Computed values

When the reaction MoF6 → MoF6* (between the inhibitors) at a full inhibitor layer of butanal (bound by butanal → C4H7O* + ½ H2; 5.6 per nm²) on bare TiN(100) (1.78 nm² cell, gas at 10 Pa) is calculated with transition-state theory on optB88-vdW//r2SCAN+rVV10 (remark: not checked against measurements; from a constrained structure, not a true saddle; the adsorbed precursor is ionized, so this holds only at about one per cell; the top may be a constrained point on the way into the layer; with estimated vibrations), the Arrhenius activation energy of the reaction from the adsorbed state at 400 °C is 0.76 eV and the log10 of the rate constant from the adsorbed state in s⁻¹ at 400 °C is 6.5.
When the reaction O-H* + Ru(tmm)(CO)3 → O-Ru(CO)3(tmm·H)* (Ru(tmm)(CO)3 = tricarbonyl(trimethylenemethane)ruthenium) at a full inhibitor layer of bis(dimethylamino)dimethylsilane (bound by SiMe2(NMe2)2 + H* → SiC4H12N* + C2H7N; 2.0 per nm²) on amorphous TiO₂ with 4.1 OH/nm² (1.46 nm² surface unit cell, gas-phase pressure of 10 Pa) is calculated with transition-state theory on optB88-vdW//r2SCAN+rVV10 (remark: not checked against measurements; an unconfirmed saddle; one patch of a glass that a learned potential made; with estimated vibrations), the Arrhenius activation energy of the reaction from the adsorbed state at 250 °C is 1.36 eV, the log10 of the rate constant from the adsorbed state in s⁻¹ at 250 °C is -0.7, the log kb (base 10, backward reaction, s⁻¹) at 250 °C is 2.7 and the log10 of the forward rate per site in s⁻¹ at 250 °C, ignoring the reverse reaction is -7.6.
We ran transition-state theory on optB88-vdW//r2SCAN+rVV10 on the reaction O-H* + SiMe3Cl → O-SiMe3* + HCl (SiMe3Cl = chlorotrimethylsilane) on amorphous HfO₂ with 6.7 OH/nm² (1.19 nm² surface unit cell, gas-phase pressure of 10 Pa) (remark: r2SCAN+rVV10 missed its lab check on sticking probabilities; a lower path may exist; one patch of a glass that a learned potential made) and found that its Arrhenius activation energy of the reaction from the adsorbed state at 250 °C is 0.97 eV, its log10 of the rate constant from the adsorbed state in s⁻¹ at 250 °C is 2.7 and its log10 of the reaction probability per surface collision at 250 °C is -5.7.
We ran transition-state theory on HSE06-D3(BJ)//r2SCAN+rVV10 on the reaction O-H* + Ta(NMe2)5 → O-Ta(NMe2)4* + HNMe2 (Ta(NMe2)5 = pentakis(dimethylamido)tantalum) at a full inhibitor layer of acetic acid (bound by AcOH + OH* → C2H3O2* + H2O; 3.4 per nm²), less one molecule per cell, on amorphous SiO₂ with 4.1 OH/nm² (1.45 nm² surface unit cell, gas-phase pressure of 10 Pa) (remark: not checked against measurements; from a constrained structure, not a true saddle; one patch of a glass that a learned potential made; the slab has a lower form; with estimated vibrations) and found that its Arrhenius activation energy of the reaction from the adsorbed state at 250 °C is 0.41 eV, its log10 of the rate constant from the adsorbed state in s⁻¹ at 250 °C is 8.8 and its log10 of the reaction probability per surface collision at 250 °C is -6.3.
When the reaction Hf(OtBu)4 → C16H35HfO4* + H* (by C-H scission; Hf(OtBu)4 = tetrakis(tert-butoxo)hafnium) at a full inhibitor layer of ethanol (bound by EtOH → C2H5O* + ½ H2; 5.7 per nm²) on bare ruthenium(0001) (1.57 nm² surface unit cell, gas-phase pressure of 10 Pa) is calculated with transition-state theory on optB88-vdW//r2SCAN+rVV10 (remark: not checked against measurements; the inhibitors move aside, over an unknown barrier; with estimated vibrations), the Arrhenius activation energy of the reaction from the adsorbed state at 250 °C is 1.84 eV, the log10 of the rate constant from the adsorbed state in s⁻¹ at 250 °C is -6.3, the log kb (base 10, backward reaction, s⁻¹) at 250 °C is 10.3 and the log10 of the reaction probability per surface collision at 250 °C is -17.2.
When the reaction NH2* + Hthd → thd* + NH3 (Hthd = 2,2,6,6-tetramethyl-3,5-heptanedione (enol)) on a-Si₃N₄ slab terminated by NH₂ (4.3 nm⁻²) and NH (4.3 nm⁻²) (2.33 nm² surface unit cell, gas-phase pressure of 10 Pa) is calculated with transition-state theory on ωB97M-V//r2SCAN+rVV10 (remark: r2SCAN+rVV10 missed its lab check on sticking probabilities; a higher saddle may lie on the way; an upper limit; its edge-sharing tetrahedra may be unusually reactive; one patch of a glass that a learned potential made; the slab has a lower form), the Arrhenius activation energy of the reaction from the adsorbed state at 250 °C is 1.13 eV, the log10 of the rate constant from the adsorbed state in s⁻¹ at 250 °C is 0.8 and the log10 of the reaction probability per surface collision at 250 °C is -8.9.
When the reaction Mo(CO)6 → Mo(CO)5* + CO at a full inhibitor layer of trichloro(propyl)silane (bound by Si(nPr)Cl3 + H* → SiC3H7Cl2* + HCl; 2.7 per nm²), less one molecule per cell, on amorphous Al2O3 with 7.2 OH per nm² (1.11 nm² cell, gas at 10 Pa) is calculated with transition-state theory on ωB97M-V//r2SCAN+rVV10 (remark: not checked against measurements; an unconfirmed saddle; one patch of a glass that a learned potential made; the slab has a lower form; with estimated vibrations), the Arrhenius activation energy of the reaction from the adsorbed state at 250 °C is 1.47 eV, the log10 of the rate constant from the adsorbed state in s⁻¹ at 250 °C is -2.4, the log kb (base 10, backward reaction, s⁻¹) at 250 °C is 6.2 and the log10 of the reaction probability per surface collision at 250 °C is -11.3.
When the reaction Hf(NMe2)4 → C8H23HfN4* + H* (by C-H scission; Hf(NMe2)4 = tetrakis(dimethylamido)hafnium) at a full inhibitor layer of pyridine (bound by pyridine → C5H4N* + ½ H2; 4.6 per nm²), less one molecule per cell, on bare molybdenum(110) (1.54 nm² surface unit cell, gas-phase pressure of 10 Pa) is calculated with transition-state theory on r2SCAN+rVV10 (remark: not checked against measurements; with estimated vibrations), the Arrhenius activation energy of the reaction from the adsorbed state at 250 °C is 0.77 eV, the lg(A/s⁻¹) for the forward reaction of the adsorbed reactant, T = 250 °C is 9.1, the log10 of the rate constant from the adsorbed state in s⁻¹ at 250 °C is 1.6, the log kb (base 10, backward reaction, s⁻¹) at 250 °C is 7.1 and the log10 of the reaction probability per surface collision at 250 °C is -11.6.
We ran transition-state theory on optB88-vdW//r2SCAN+rVV10 on the reaction thiophene → C4H4S* (with its ring open) on bare tungsten(110) (1.13 nm² surface unit cell, gas-phase pressure of 10 Pa) (remark: r2SCAN+rVV10 missed its lab check on sticking probabilities; the saddle may be that of another motion) and found that its Arrhenius activation energy of the reaction from the adsorbed state at 250 °C is 0.07 eV, its log10 of the rate constant from the adsorbed state in s⁻¹ at 250 °C is 12.1, its log kb (base 10, backward reaction, s⁻¹) at 250 °C is -1.7 and its log10 of the reaction probability per surface collision at 250 °C is 0.0.
We ran transition-state theory on r2SCAN+rVV10 on the reaction Ru(C5H5)(C5H4)* + H2 → RuH(C5H4)* + CpH on Cu2O(100) with 5.6 bridging OH per nm² (a model of copper's native oxide), carrying the product of RuCp2 → C10H9Ru* + H* (by C-H scission, and then H2O leaves to the gas, taking the surface's OH with it) (1.43 nm² surface unit cell, gas-phase pressure of 10 Pa) (remark: not checked against measurements; the precursor's own reaction is doubtful) and found that its Arrhenius activation energy of the reaction from the adsorbed state at 250 °C is 1.61 eV, its lg(A/s⁻¹) for the forward reaction of the adsorbed reactant, T = 250 °C is 11.0, its log10 of the rate constant from the adsorbed state in s⁻¹ at 250 °C is -4.5, its log kb (base 10, backward reaction, s⁻¹) at 250 °C is 11.2, its kB T² d ln k_des/dT for the gaseous product at 250 °C is 1.10 eV and its log10 A (s⁻¹) for desorption of the gaseous product at 250 °C is 17.9.
We ran transition-state theory on rev-vdW-DF2//r2SCAN+rVV10 on the reaction SiH3(NSi2H6) → SiH2(NSi2H6)* + H* on bare copper(111) (0.88 nm² surface unit cell, gas-phase pressure of 10 Pa) (remark: this method missed its lab check on sticking probabilities) and found that its Arrhenius activation energy of the reaction from the adsorbed state at 250 °C is 0.02 eV, its log10 of the rate constant from the adsorbed state in s⁻¹ at 250 °C is 12.8, its log kb (base 10, backward reaction, s⁻¹) at 250 °C is 8.1 and its log10 of the reaction probability per surface collision at 250 °C is -0.4.